Simulation summary

amorphous SiO2 with 4.1 OH per nm², carrying the product of Ru(chd)(CO)3 → Ru(chd)(CO)2* + CO, reaction Ru(chd)(CO)2* + H2 → Ru(chd)(CO)2(H2) (which leaves the surface), 1.45 nm² cell, gas at 10 Pa / transition-state theory on rev-vdW-DF2//r²SCAN+rVV10 (remark: not checked against measurements; a higher saddle may lie on the way; one patch of a glass that a learned potential made; the precursor's own reaction is doubtful; the slab has a lower form) / log10 of the net rate per site in s⁻¹, ignoring competing reactions (150 °C): 1.2 / log10 of the net rate per site in s⁻¹, ignoring competing reactions (250 °C): 1.9 / log10 of the net rate per site in s⁻¹, ignoring competing reactions (350 °C): 2.3 / log10 of the net rate per site in s⁻¹, ignoring competing reactions (450 °C): 2.7